Computed values

Crystal  Symmetry  System  Functional  Remark  Result
Pt3Pd  P63/mmc  -  HISS  -  near-Fermi-level density of states (DOS, window half-width ≈ 0.2 eV) 1.065 states/eV per atom
Fe2Co  P-6m2  (11-20) surface, film thickness 6.1 Å  PBEsol  doubtful  near-Fermi-level density of states (DOS, window half-width ≈ 0.2 eV) 1.169 states/eV per atom; spin polarization near E_F -5.45 %; largest atomic spin magnetic moment 2.894 Bohr magnetons
WCr3  Fm-3m  -  PBEsol  -  near-Fermi-level density of states (DOS, window half-width ≈ 0.2 eV) 0.672 states/eV per atom
MgPdGa  I4mm  -  HSE06  -  near-Fermi-level density of states (DOS, window half-width ≈ 0.2 eV) 0.236 states/eV per atom; average Fermi velocity 10.39 10⁵ m/s
TiV2C2  R-3m  -  v2-sregTM  -  near-Fermi-level density of states (DOS, window half-width ≈ 0.2 eV) 0.348 states/eV per atom
Pt2CuIn4  R-3m  (10-11) surface, film thickness 11.0 Å  HSEsol  -  near-Fermi-level density of states (DOS, window half-width ≈ 0.2 eV) 0.335 states/eV per atom
SrLa2  I4/mmm  -  PBEsol  -  near-Fermi-level density of states (DOS, window half-width ≈ 0.2 eV) 1.147 states/eV per atom; average Fermi velocity 2.896 10⁵ m/s; Hill shear modulus 13.08 GPa; Young's modulus (Voigt–Reuss–Hill average) 32.50 GPa; C11 46.59 GPa; C12 -0.92 GPa
Zr4GaPN2  P-6m2  (11-20) surface, film thickness 8.3 Å  r2SCAN  -  near-Fermi-level density of states (DOS, window half-width ≈ 0.2 eV) 0.433 states/eV per atom
MgZrSb  -  slab model of the (100) surface, roughly 11 angstroms thick, using the ordered phase's crystallographic axes, outermost magnesium atoms replaced by indium  vdW-DF3-opt2  -  near-Fermi-level density of states (DOS, window half-width ≈ 0.2 eV) 0.572 states/eV per atom
Hf2TaSe6  R-3  2D slab, 4-layer stack  HSE06+D3(BJ)  -  near-Fermi-level density of states (DOS, window half-width ≈ 0.2 eV) 0.341 states/eV per atom
VPd2Au2  I4/mmm  (110) surface, film thickness 3.9 Å  MS-B86bl  -  near-Fermi-level density of states (DOS, window half-width ≈ 0.2 eV) 0.872 states/eV per atom
PdPb2  I4/mcm  -  r2SCAN  -  near-Fermi-level density of states (DOS, window half-width ≈ 0.2 eV) 0.482 states/eV per atom
MnPt3Cu  Cmcm  (010) surface, film thickness 9.2 Å  r2SCAN+rVV10  not the ground state  near-Fermi-level density of states (DOS, window half-width ≈ 0.2 eV) 0.885 states/eV per atom; spin polarization near E_F 24.20 %; largest atomic spin magnetic moment 3.998 Bohr magnetons
lanthanum titanium trioxide  C2/m  -  PBEsol  -  near-Fermi-level density of states (DOS, window half-width ≈ 0.2 eV) 0.257 states/eV per atom
Mg5In2Sn2  -  slab model of the (001) surface, ~12 Å thick, indexed on the ordered crystal's axes  LDA  doubtful  near-Fermi-level density of states (DOS, window half-width ≈ 0.2 eV) 0.376 states/eV per atom
Fe2MnGeN  I4/mcm  -  vdW-DF2  not the ground state  near-Fermi-level density of states (DOS, window half-width ≈ 0.2 eV) 0.841 states/eV per atom; spin polarization near E_F 24.71 %; largest atomic spin magnetic moment 0.780 Bohr magnetons